First-principles data

DFT (r2SCAN) run on vacancy on an O site in an Ru(0001)/a-SiO2/Ru(0001) stack enriched by 1.1 O atoms per square nanometre, site in the amorphous SiO2 film with 2 Si bonds, 3.8 Å from the electrode's outermost plane at interface 2, 10.5×10¹³ cm⁻² (remark: one site in one model; only its sign was checked against measurements) finished: shift of the electron barrier (positive if the effective work function rises) = 0.18 eV
hybrid DFT (HSE06) run on Al on Ti's site in a stack of monoclinic ZrO2(010) between TiN(001) electrodes, in the electrode's outer plane at interface 1, at a site bonded to 5 N + 1 O, 9.2×10¹³ per cm² (remark: one site in one model; only its sign was checked against measurements) finished: shift of the electron barrier (positive if the effective work function rises) = 0.01 eV